DFT results

low-density a-InGaZnO₄ (ρ = 5.24 g/cm³), O atom (bonded to 1 In, 1 Ga and 1 Zn; 2.80 Å from the defect) at an O vacancy holding one H (charge -1; as H on metal; the missing O was bonded to 2 Ga and 2 Zn; nearest metals Ga at 1.8 Å, Zn at 2.5 Å, Ga at 2.9 Å, In at 3.3 Å and Zn at 3.5 Å)
functional: HSE06 on r²SCAN geometries
remark: such values missed their lab check; a learned potential made the glass; it may ionize in a larger cell; metals trap two of the electrons, and in HSE06 such forms are almost never as stable as charge +1; includes a lasting rearrangement of the glass
¹⁷O NMR quadrupolar coupling parameter C_Q: -5.46 MHz